Calculated properties

CuAuAg3 (C2/c); GGA-PBEsol (remark: doubtful: the k-mesh, or the interpolation on it, may be too coarse); density of states within about 0.4 eV of the Fermi energy: 0.267 states/eV per atom
trigonal Ru₃Rh₂Co₅ (P3m1); r²SCAN; density of states within about 0.4 eV of the Fermi energy: 1.082 states/eV per atom; spin polarization near EF: -11.72 %; largest atomic spin magnetic moment: 2.052 μ_B